r2SCAN+rVV10 gives Pca2₁ HfO2 with La on 6.25% and Ta on 6.25% of the cation sites (epitaxial constraint: polar phase (001), biaxial strain -2%, orientation of lowest energy for this phase, 1 SQS, Hf28La2Ta2O64) an O effective coordination number of 3.3 and an average length of bonds to O of 2.128 angstrom.
HSE06 on r2SCAN geometries gives an O atom (bonded to 3 Zn at 1.84 to 1.92 Å) in amorphous gallium zinc oxide with an atomic Ga:Zn ratio of 1:5 (quenched sample no. 4, free of defects) (remark: such values missed their lab check; a learned potential made the glass) an oxygen-17 quadrupolar coupling C_Q of 3.32 MHz.